Simulation summary

Compound & Symmetry & Case & Theory & Remark & Result \\
\hline
the aqueous oxidation of the Si-Si bond of SiH(GeH3)2-SiH3 (a cluster model of SiGe) by HO2⁻ & - & 3 further explicit waters, etchant at 1 mol/L, an alternative to the lowest path found, multistep oxidation & ωB97M-V/SMD//B3LYP-D4 & this method missed its lab check & activation free energy at 25 °C (largest rise from the reactants or any earlier minimum) 59.2 kJ/mol \\
methylated amorphous SiO2 (a model of SiOCH), with 2.8 Si-CH3 and 1.4 OH per nm² & - & reaction O-H* + Hf(NMe2)4 → O-Hf(NMe2)3* + HNMe2 (Hf(NMe2)4 = tetrakis(dimethylamido)hafnium) at a full inhibitor layer of bis(dimethylamino)dimethylsilane (bound by SiMe2(NMe2)2 + H* → SiC4H12N* + C2H7N; 0.7 per nm²), 1.45 nm² cell & ωB97M-V//r2SCAN+rVV10 & not checked against measurements; one patch of a glass that a learned potential made; the slab may have a lower form & reaction energy from the separated reactants to the adsorbed products -1.83 eV; ΔE$_{rxn}$ (separated reactants → separated products) -0.96 eV \\
cubic SnAuLi$_2$ & F$\bar{4}$3m, #216 & cell and coordinates from the r²SCAN meta-GGA & LAK + Boltzmann transport with a constant relaxation time & the same calculation in r2SCAN missed its lab check on Hall coefficients for a constant mean free path & ordinary Hall effect (OHE) coefficient at 295 K (weak field, negative for electrons) 2.21 ×10⁻¹⁰ m³/C \\
Laves phase Bi$_2$Cs & - & cell and coordinates from the r²SCAN meta-GGA & r2SCAN + spin-orbit coupling + Boltzmann transport with a constant relaxation time & the same calculation in r2SCAN missed its lab check on Hall coefficients for a constant mean free path; without dispersion, so weakly bound layers or chains may lie too far apart & ordinary Hall effect (OHE) coefficient at 295 K (weak field, negative for electrons) 0.393 ×10⁻¹⁰ m³/C \\
amorphous InGaZnO$_4$ & - & metal with the most spin at interstitial H (charge 0; with a neutral H atom or a hole on O) & HSE06 on r2SCAN geometries & a learned potential made the glass; the isotropic part lacks core polarization; such forms are almost never the stable ones; some sites aren't minima in HSE06; most sites ionize in HSE06 & isotropic ⁶⁷Zn hyperfine coupling (mean over 17 sites where that is Zn) -37.0 MHz; isotropic ⁶⁷Zn hyperfine coupling (lowest of 17 sites where that is Zn) -71.0 MHz; isotropic ⁶⁷Zn hyperfine coupling (highest of 17 sites where that is Zn) 13.0 MHz; scatter (1σ) of the isotropic ⁶⁷Zn hyperfine coupling (over 17 sites where that is Zn) 25 MHz \\
SiH$_4$(a) → SiH$_3$(a) + H(a) on Si-terminated t-MoSi$_2$(112) predosed to a coverage of 7.3 O atoms/nm² & - & 1.24 nm² of surface per periodic cell & harmonic transition-state theory on optB88-vdW//rev-vdW-DF2 & the same calculation in rev-vdW-DF2 missed its lab check on clean surfaces' barriers; the layer has a lower arrangement that the search missed; the surface itself rearranges; counts from the reactant's rearranged layer; may include a further rebuilding of the surface & log10 of the reactive sticking coefficient at 300 °C, neglecting site blocking by the layer -5.3 \\
interstitial H in non-crystalline In$_2$O$_3$ & - & 180-atom model no. 2 & r2SCAN + transition-state theory & a learned potential made the glass; the activation energy is too high, to judge by measurements & diffusion activation energy of the defect (charge state +1, 100–400 °C) 1.20 eV; log10 of the Arrhenius prefactor of the diffusivity in cm²/s for charge +1 between 100 and 400 °C -1.5 \\
graphite(0001) & - & one impact of a neutral 14 eV Ar atom, incident at 60° from the normal, on a line that passes 1.79 Å from C at the top and 1.37 Å from C at the top, slab at 0 K, depths below the host's highest atom, negative above it & r2SCAN molecular dynamics & one trajectory, not a mean & projectile kinetic energy at 1.3 fs 14.03 eV; projectile kinetic energy at 9.2 fs 13.98 eV; projectile kinetic energy at 17.1 fs 13.80 eV; projectile kinetic energy at 25.1 fs 13.34 eV; projectile kinetic energy at 33.3 fs 12.24 eV; projectile kinetic energy at 42 fs 10.60 eV \\
aqueous cleavage of the Si-O bond of Si(CH3)-O at a corner of the cage Si4O6, whose other corners bear H (a cluster model of a low-k organosilicate) by water & - & extra explicit H2O: 3, medium: pure water, path: associative, not the lowest found & r2SCAN-D4/SMD//B3LYP-D4 & this method missed its lab check & activation free energy at 25 °C (largest rise from the reactants or any earlier minimum) 86.2 kJ/mol \\
anatase TiO$_2$ co-doped with 1 N and 1 F on O sites per 16 formula units & - & minimum-energy arrangement among those tried, cell and ions relaxed to zero stress, Pmm2, a ≤ b along the undistorted anatase axes & GGA-PBEsol & the same calculation in r2SCAN+rVV10 missed its lab check & soft-mode frequency along the a axis 237 cm-1; frequency of the soft mode polarized along b 166 cm-1; soft-mode frequency along the c axis 321 cm-1; soft-mode share of the a-axis lattice permittivity 0.62; ratio of the soft-mode dielectric strength to the ionic permittivity along b 0.12; fraction of the c-axis ionic permittivity due to the soft mode 0.63 \\
slab model of the orthorhombic Pca21 ZrO$_2$ (001) surface (free-standing, 6 cation layers) & - & polar axis ∥ c, biaxial strain ε = -3%, 1 × (OH⁻ on the +P face, H⁺ on the −P face) added per 25 Å² surface cell & HSE06 on r2SCAN+rVV10 geometries & not checked against measurements & surface energy per unit area (mean of both faces, relative to the equally strained crystal and free H2O at 0 K) 1.17 J m-2; energy relative to the bulk monoclinic (P21/c) phase without strain and free H2O at 0 K 453.8 meV per cation; total energy of the uncleaved crystal at matching strain relative to that of undeformed monoclinic bulk (space group P21/c) 147.8 meV per cation \\
gaseous In(acac) & - & name: (acetylacetonato)indium & ωB97X-D3(BJ) & - & center-to-ligand In-O separation 2.228 Å; O–In–O angle 80 deg \\
Si,C-codoped wurtzite Al$_{0.67}$Sc$_{0.33}$N with 2.08% of the cation sites occupied by Si and 2.08% of the anion sites by C & - & unstressed single-domain crystal, disorder represented by a single Al$_{31}$Sc$_{16}$SiCN$_{47}$ quasirandom cell & HSE & not checked against measurements & piezoelectric stress coefficient e$_{33}$ 2.56 C/m2; piezoelectric stress coefficient e$_{31}$ -0.76 C/m2; piezoelectric stress coefficient e$_{15}$ -0.23 C/m2; effective piezoelectric stress coefficient e$_{31}$,f of a clamped film -2.40 C/m2 \\
vacancy of Se beside a vacancy of Se across the layer in free-standing monolayer SnSe (puckered) & - & - & rev-vdW-DF2 & - & stable defect charge q (E$_F$ = midgap) 0.00 e \\
magnesium on the indium site near the interface of a-HfO$_2$ on a-In$_3$GaZn$_2$O$_8$ & - & z = 3.2 Å into amorphous In$_3$GaZn$_2$O$_8$, with z = 0 at interface 1 & TASK & one site in one model; one charge is only metastable; the glass itself may hold the carrier; the same calculation in HSE06 missed its lab check & E(0/-1) − E$_V$, with E$_V$ of amorphous In$_3$GaZn$_2$O$_8$ -0.21 eV \\
H-adsorbed RuAl(110) (θ = 12.0 H/nm², initially adsorbate-free surface) & - & simulation cell with a 1.00 nm² cross-section parallel to the surface & r2SCAN+rVV10 & r2SCAN+rVV10's magnetism here may be an artefact & mean net atomic charge (Bader) before modification, surface Al that gains 1 added H neighbours 1.72 e; average Bader charge on surface Al atoms with 1 added H, after surface modification 2.08 e; initial mean bond distance to back-bonded Ru neighbours, intact bonds, for surface Al that takes up 1 added H 2.574 Å; average length of the unbroken Al–Ru back bonds after surface modification, for surface Al atoms with 1 added H attached 2.568 Å \\
chlorine-covered silicon (110) surface & - & reaction GeH4(g) + Cl* → GeH3* + HCl(g) (exchange with a surface group; the two bonds swap partners) at a surface Si atom, cell cross-section 1.25 nm² parallel to the surface & r2SCAN+rVV10 & includes the strain of a crowded layer & d(Ge–Si) at the TS (bond formed) 2.79 Å; d(H–Cl) at the TS (bond formed) 1.50 Å; TS bond length of the Ge–H bond that is cleaved 1.96 Å; TS bond length of the Si–Cl bond that is cleaved 3.08 Å; lower bound on the imaginary vibrational wavenumber of the transition state 183 cm-1 \\
amorphous In-Ga oxide (In:Ga = 1:5) & - & Ga atom (bonded to 4 O at 1.82 to 1.87 Å) (the lower in coupling of 2 such), defect-free, quenched sample 1 & HSE06 on r2SCAN geometries & such values missed their lab check; a learned potential made the glass & ⁷¹Ga QCC (C_Q) -14.6 MHz \\
gallium incorporated substitutionally at one site in the highest atomic plane of the stepped ruthenium (10$\bar{1}$5) surface & - & - & rev-vdW-DF2 & - & signed vertical distance of Ga above the clean slab's top atoms 0.12 Å; Ga displacement from the ideal lattice site 0.12 Å; nearest Ga–Ru separation 2.67 Å; Bader effective charge of Ga 0.22 e; maximum host-atom displacement 0.07 Å \\
3R-MoS2 & R3m & Ge on S's site, on the 3a site with 3 Mo neighbours at a mean 2.40 Å & DD-RSH-CAM & - & nearest-neighbor Ge-Mo distance (charge state 0) 2.50 Å; magnitude of the Ge displacement from its lattice site for defect charge 0 0.14 Å; nearest-neighbor Ge-Mo distance (charge state -1) 2.55 Å; magnitude of the Ge displacement from its lattice site for defect charge -1 0.20 Å \\
MIM capacitor with TiN(001) electrodes, amorphous HfO$_2$ and amorphous SiO$_2$ dielectrics and 1.7 added O per nm² & - & Si atom (bonded to 4 O at 1.61 to 1.63 Å; 3.5 Å into the amorphous SiO2 from the electrode's outer plane) in a stack & r²SCAN & one small model of the interface & topological (Bader) charge of Si in the ground state 3.35 e; core-hole-induced increase in on-site electron occupation for bands within about 1 eV of E$_F$ 0.00 \\
decomposition of surface-bound SiHF$_2$ to surface-bound SiF$_2$ and hydrogen adatom on Ir(111) & - & - & r2SCAN+rVV10//rev-vdW-DF2 & the same calculation in rev-vdW-DF2 missed its lab check; the saddle is mainly another motion than the bond's breaking & forward activation barrier from the adsorbed reactant 0.05 eV \\
Mo & Im-3m & Pt on Mo's site at the top of the slip by 1/2[11-1] on (112) & r²SCAN & not checked against measurements & ΔE$_{seg}$ (site adjacent to the fault plane, nearest position, negative = segregation favored) -1.101 eV \\
product complex that precedes separation into AlH(CH$_3$)$_2$ and Si(CH$_3$)(NH$_2$)$_3$ in the vapor-phase Al(CH$_3$)$_3$ + SiH(NH$_2$)$_3$ reaction & - & singlet; second reactant: a molecular model of a hydride on nitride; surface modeled: silicon nitride & ωB97X-D3(BJ) & - & aluminum–carbon distance for the bond that the reaction cleaves 3.65 Å; aluminum-carbon bond order from Mayer analysis for the bond that the reaction breaks 0.00; silicon–hydrogen distance for the bond that the reaction cleaves 3.14 Å; silicon-hydrogen bond order from Mayer analysis for the bond that the reaction breaks 0.03; Al–H distance (bond formed in the reaction) 1.62 Å; MBO of the Al–H bond that forms in the reaction 0.89 \\
dissociation of adsorbed AlBrI into AlBr* and I* on Al-terminated Al$_3$Ti(110) & - & - & harmonic transition-state theory on rev-vdW-DF2 & this method missed its lab check on barriers & log10 k$_f$(200 °C) in s⁻¹ 10.0; log10 k$_f$(300 °C) in s⁻¹ 10.5; log10 k$_f$(400 °C) in s⁻¹ 10.8; log10 of the reverse rate constant in s⁻¹ at 300 °C, per site at unit coverages 12.7 \\
a stack of WS2, MoS2 and WS2 (bottom to top) in AbA BcB CaC stacking & - & sites lettered from the bottom, anions in capitals, strained to a common lattice & HSE06 on r2SCAN+rVV10 geometries & not checked against measurements & calculated band gap E$_g$ 1.50 eV \\
Lu5In3 & P63/mcm & r2SCAN structure & r2SCAN + spin-orbit coupling & a lower, magnetic state may exist & Fermi velocity averaged over the Fermi surface 2.09 ×10⁵ m/s \\
gaseous Co(OAc)⁻ & - & quartet, rearranged, anion of: (acetato)cobalt & r2SCAN-D4//ωB97X-D3(BJ) & the doublet is spin-contaminated, so the true gap may differ much & relative electronic energy of the doublet state (quartet = 0) 0.55 eV \\
hexagonal Rh$_3$Nb & P6$_3$/mmc, #194 & - & r2SCAN + spin-orbit coupling & not checked against measurements & λ$_e$-ph 0.293; transport e-ph coupling strength in the a direction, λ$_{tr}$,a 0.285; transport electron-phonon coupling constant λ$_{tr}$ along c 0.300; ω$_{log}$ 21.2 meV \\
aqueous [TeO(C6H4O2)(OH)3]⁻ & - & octahedral, singlet, ligand bound by 2 phenolic O; ligand, in any protonation state: catecholate & B3LYP-D4/C-PCM with no outer waters & - & O–H bond length for the most positively charged H 0.974 Å; zero-point energy 341.6 kJ/mol; ligancy of Te 6 \\
indium gallium oxide (amorphous, 1 In per 1 Ga) & - & O atom (bonded to 1 In and 2 Ga; 2.90 Å from the defect) at interstitial H (charge +1; as a hydroxyl; nearest metals Ga at 2.4 Å, Ga at 2.5 Å, In at 2.5 Å, In at 2.6 Å and Ga at 3.1 Å) & r²SCAN & such values missed their lab check; a learned potential made the glass & ¹⁷O quadrupolar coupling constant C_Q 5.12 MHz; EFG tensor asymmetry 0.86 \\
reaction Rh(Cp)* + O* → Rh* + cyclo[CH(O)CHCHCHCH]* on Rh(211) & - & - & harmonic transition-state theory on optB88-vdW//rev-vdW-DF2 & the same calculation in rev-vdW-DF2 missed its lab check on barriers; the saddle is only one stage's, and another may be higher; a much lower path may exist; DFT didn't follow the whole path & log10 of the forward rate constant in s⁻¹ at 200 °C, per site at unit coverages -10.6; log10 of the forward rate constant in s⁻¹ at 300 °C, per site at unit coverages -6.4; log10 of the forward rate constant in s⁻¹ at 400 °C, per site at unit coverages -3.5; log10 of the reverse rate constant in s⁻¹ at 300 °C, per site at unit coverages 3.2 \\